Computed values

Compound, System, Method, Shortest Ti–OH bond length [Å], Ti–OH bond length (max) [Å], Shortest Ti–OH2 bond length [Å], Largest Ti–Ow bond distance [Å]
neutral complex [Ti(OH)4(H2O)2] in water, "distorted octahedral, singlet", B3LYP-D4/C-PCM with no outer waters, 1.843, 1.900, 2.320, 2.424